## amorphous InGaZnO_x (In/Ga/Zn molar ratio 1/1/4), Zn atom (neighbours O at 1.94, 1.99 and 2.09 Å; H at 1.80 and 1.95 Å; nearest metal Zn at 2.96 Å; 1.8 Å from the defect) at an O vacancy holding two H (charge +1; as two H on metals; the missing O was bonded to 2 In and 2 Zn; nearest metals Zn at 2.0 Å, In at 2.0 Å, Zn at 2.2 Å, In at 2.9 Å and Ga at 3.0 Å)
LAK on r2SCAN geometries results
remark: a learned potential made the glass; the structure isn't a minimum in HSE06; this form is never the stable one in HSE06
local s spin magnetization inside the PAW sphere: -0.007 electrons
atomic p spin population (PAW sphere): -0.003 electrons
d-projected spin population within the atomic PAW sphere: 0.056 electrons

## zinc-blende CdS, chromium incorporated on the cadmium sublattice
r2SCAN meta-GGA results
Bader charge of the Cr atom in charge state +2: 1.45 e
Bader charge of the Cr atom in charge state +1: 1.41 e
Bader charge of the Cr atom in charge state 0: 1.23 e

## TaCl5 on Ru(0001) precovered with 0.25 ML O in hcp sites, (2×2) cell, undissociated, 0.99 molecules/nm²
r2SCAN+rVV10 results
remark: not checked against measurements
adsorption energy E_ads (negative = exothermic): -3.10 eV

## the reaction Ir(cyclo[CCHCHCHCH])(CO)2* → Ir(CO)2* + cyclo[CCHCHCHCH]* on Ir(211)
optB88-vdW//rev-vdW-DF2 results
remark: the same calculation in rev-vdW-DF2 missed its lab check; no saddle, and the path may rise further
barrier along the proposed path, relative to the adsorbed reactant: 0.49 eV

## AlH(CH3)Cl on Al-terminated RuAl(100)
rev-vdW-DF2 results
remark: this method missed its lab check
E_ads (negative if bound): -2.28 eV
formation energy referenced to solid Al and gas-phase CH4, HCl and H2: -2.31 eV

## amorphous InGaZnO_x (In/Ga/Zn molar ratio 1/3/6), H atom (neighbours In at 1.78 Å (which has 4 O), Zn at 1.89 Å (3 O); nearest O at 2.44 and 2.50 Å) at an O vacancy holding one H (charge 0; as H on metal; the missing O was bonded to 2 In, 1 Ga and 1 Zn; nearest metals In at 1.9 Å, Zn at 2.0 Å, Ga at 2.6 Å, In at 2.6 Å and Zn at 3.0 Å)
HSE06 on r2SCAN geometries results
remark: a learned potential made the glass; this form is never the stable one in HSE06
local s spin magnetization inside the PAW sphere: 0.003 electrons

## amorphous SiO2 with a surface Si-CH3 density of 4.1 nm⁻², etch step (*O)3Si(CH3) + HF(g) + HF(g) → (*O)3SiF + CH4(g) + HF(g) (HF replacing CH3, with a second HF as the proton's relay), reacting Si initially has nearest neighbors O at 1.61, 1.64 and 1.66 Å and C at 1.84 Å and loses its bond to the one at 1.84 Å, 1.45 nm² cell
r2SCAN+rVV10 results
remark: one patch of a glass that a learned potential made; one site of one small amorphous model; charges from the smooth valence density
net Bader charge on the Si atom involved in the reaction at the transition state: 3.16 e
net Bader charge on the C atom involved in the reaction at the transition state: -0.73 e

## Cl atom loss from gas-phase AsCl2(NCO)⁻ to give AsCl(NCO)⁻
ωB97M-V//ωB97X-D3(BJ) results
remark: not checked against measurements
ΔE_diss(0 K): 3.21 eV

## the gas-phase reaction ZnCl(NC4H8) → ZnCl + NC4H8, NC4H8: pyrrolidino
ωB97M(2)//PBE0-D3(BJ) results
remark: not checked against measurements
bond dissociation enthalpy at 298 K: 282.5 kJ mol⁻¹

## hydroxylated m-ZrO2(-111) surface (4.5 bridging OH/nm²), reaction [C4H9S]* + Ru(EtCp)2 → EtCp* + [C4H9S]Ru(EtCp)* (Ru(EtCp)2 = bis(ethylcyclopentadienyl)ruthenium) at a full inhibitor layer of butanethiol (bound by BuSH + OH* → C4H9S* + H2O; 3.0 per nm²), less one molecule per cell,, surface cell area 1.33 nm²
ωB97M-V//r2SCAN+rVV10 results
remark: not checked against measurements; the separated products may be too high
energy of the separated products relative to the separated reactants: 3.23 eV

## amorphous InGaZnO_x (In/Ga/Zn molar ratio 4/2/3), O atom (bonded to 3 In and 1 Zn; 3.11 Å from the defect) at an O vacancy holding one H (charge -1; as H on metal; the missing O was bonded to 3 In and 1 Zn; nearest metals In at 1.9 Å, In at 2.2 Å, In at 2.2 Å, In at 2.4 Å and Zn at 2.9 Å)
LAK on r2SCAN geometries results
remark: such values missed their lab check; a learned potential made the glass; it may ionize in a larger cell; metals trap two of the electrons, and in HSE06 such forms are almost never as stable as charge +1
C_Q (e²qQ/h) of ¹⁷O: 2.19 MHz

## the reaction Rh(cyclo[CCHCHCHCH])(cod)* → Rh(cod)* + cyclo[CCHCHCHCH]* on Rh(111), cod: 1,5-cyclooctadiene
harmonic transition-state theory on r2SCAN+rVV10//rev-vdW-DF2 results
remark: the same calculation in rev-vdW-DF2 missed its lab check on barriers; the slab's lower magnetic state isn't used
decadic logarithm of the forward rate coefficient in s⁻¹ at 200 °C: 5.5
decadic logarithm of the forward rate coefficient in s⁻¹ at 300 °C: 6.8
decadic logarithm of the forward rate coefficient in s⁻¹ at 400 °C: 7.7
common logarithm of the rate constant of the back reaction in s⁻¹ per site, at 300 °C and unit coverages: 10.8

## InGaZnO4 in a low-density amorphous state at 5.24 g/cm³, O atom (bonded to 2 Ga and 1 Zn; 2.86 Å from the defect) at an O vacancy holding two H (charge 0; as two H on metals; the missing O was bonded to 2 In and 1 Ga; nearest metals Ga at 1.8 Å, In at 2.3 Å, In at 2.4 Å, Ga at 3.2 Å and Ga at 3.4 Å)
HSE06 on r2SCAN geometries results
remark: such values missed their lab check; a learned potential made the glass
C_Q (e²qQ/h) of ¹⁷O: 5.51 MHz

## aqueous conversion of [Mn(C2H4NO2)(H2O)4]⁺ (octahedral, sextet, ligand bound by 1 amine N and 1 carboxyl O) to [Mn(C2H4NO2)(H2O)5]⁺ (capped trigonal prismatic, sextet, ligand bound by 1 amine N and 1 carboxyl O), balanced by liquid water; ligand, in any protonation state: glycinate
PBE0-D3(BJ)/SMD//B3LYP-D4 with no outer waters results
remark: not checked against measurements
Gibbs energy change under standard-state conditions at 25 °C: 22.6 kJ mol⁻¹

## amorphous InGaZnO_x (In/Ga/Zn molar ratio 4/1/1), Zn atom (bonded to 5 O; 3.37 Å from the defect) at interstitial H (charge +1; as a hydroxyl; nearest metals Zn at 2.4 Å, In at 2.5 Å, In at 2.6 Å, In at 2.7 Å and In at 2.7 Å)
r2SCAN meta-GGA results
remark: not checked against measurements; a learned potential made the glass; without the cell's charged background, about 0.2 eV higher per unit of positive charge; with the core hole its sign may differ
ΔEB(Zn 1s, initial state) with respect to the pristine-film Zn average: 0.43 eV
initial-state ΔBE(Zn 1s) vs. the same atom without the defect: -0.08 eV

## amorphous In-Ga-Zn oxide (In:Ga:Zn = 2:2:1), O atom (bonded to 1 In, 2 Ga and 1 Zn; 2.66 Å from the defect) at interstitial H (charge +1; as a hydroxyl; nearest metals Ga at 2.4 Å, In at 2.5 Å, Ga at 2.7 Å, Ga at 2.8 Å and In at 3.2 Å)
LAK on r2SCAN geometries results
remark: such values missed their lab check; a learned potential made the glass; the sign means little, as η is near 1
C_Q (e²qQ/h) of ¹⁷O: -3.65 MHz

## Al-for-Hf substitution in a metal-insulator-metal structure (W(001) electrodes, orthorhombic Hf0.5Zr0.5O2), 7.5×10¹³ defects/cm² in orthorhombic Hf0.5Zr0.5O2, on a site with 6 O neighbors, 3.1 Å from the electrode's surface plane at interface 1
r2SCAN meta-GGA results
remark: one site in one model; another form of the defect shifts it differently; only its sign was checked against measurements
change in n-type Schottky barrier height, ΔSBH_n (positive with rising EWF): -0.02 eV

## the gas-phase dissociative ionization e⁻ + TaCl4I → TaCl3I + Cl⁺ + 2 e⁻
ωB97M-V//ωB97X-D3(BJ) results
remark: not checked against measurements
thermodynamic energy threshold E_thr at 0 K: 16.45 eV

## BH2Cl adsorbed on W(110)
optB88-vdW//rev-vdW-DF2 results
remark: the same calculation in rev-vdW-DF2 missed its lab check on binding energies
adsorption free energy in the harmonic approximation at 200 °C and 10 Pa: -1.41 eV
adsorption free energy in the harmonic approximation at 300 °C and 10 Pa: -1.14 eV
adsorption free energy in the harmonic approximation at 400 °C and 10 Pa: -0.88 eV

## clean Ag(111), ordered monolayer of the thiol C10H5F17S (R-SH → RS* + ½ H2, R = 1H,1H,2H,2H-perfluorodecyl), molecular coverage 2.32 nm⁻², 1 per periodic cell
rev-vdW-DF2 results
remark: this kind of calculation missed its lab check; without the metal adatoms that real thiolates bind
molecular layer thickness, taken as the vertical distance from the uncoated surface's top atom to the layer's top atom, H not counted: 10.6 angstrom

## BHF2* dissociation to BF2* + H* at the (110) surface of molybdenum
rev-vdW-DF2 results
remark: not checked against measurements
reaction energy with each species adsorbed separately: 0.01 eV

## gaseous Ir(OMe), name: methoxoiridium
B2GP-PLYP-D3(BJ)//ωB97X-D3(BJ) results
remark: not checked against measurements; not a one-electron transition, so may not be a spectrum's first strong band
VIE: 8.30 eV

## wurtzite-type Al0.67Sc0.33N(0001) capacitor with Al-terminated IrAl(001) electrodes at zero bias, 8 cation planes thick, ordered alloy with zigzag chains of the rarer cation, CsCl-type IrAl strained to fit the film, abrupt single-domain model, at the interface that the polarization points toward
r2SCAN+rVV10 results
remark: not checked against measurements; the electrode is strained by up to 5.7%
number of film-to-electrode Al–Al contacts, normalised by interface area: 6.0 per nm²
shortest interatomic distance between aluminum in the film and aluminum in the electrode: 2.73 angstrom
avg. film-to-electrode Al–Al contact length: 2.79 angstrom
areal density of contacts between scandium in the film and aluminum in the electrode: 4.8 per nm²
smallest interatomic separation between film-side Sc and electrode-side Al: 2.95 angstrom
average Sc–Al contact length (Sc in the film, Al in the electrode): 3.08 angstrom

## *NH2 + *O → *NH + *OH on the mixed Ni/Si-terminated NiSi(111) surface
RPBE//rev-vdW-DF2 results
remark: no saddle was found on the path
E_max(proposed path) − ΣE(separately adsorbed reactants): 0.66 eV